interstitial O near the interface of amorphous HfO2 on amorphous In2O3 (2.9 Å into the amorphous In2O3 from interface 2, bonded to 1 Hf + 2 In at charge +1, bonded to 4 In at charge -2) was studied in HSE06 (remark: one site in one model; one charge is only metastable; the glass itself may hold the carrier; the defect moves or rebonds away from this site; its depth differs with its charge; this method missed its lab check; includes rebonding), where its E − E_V of amorphous In₂O₃ for the vertical -1 → 0 transition equals 0.10 eV, its E(q = 0, geometry of q = -1) − E(q = 0, relaxed geometry) equals 2.66 eV and its 1D configuration coordinate offset ΔQ, charge states 0/-1 equals 21.8 amu^½ Å.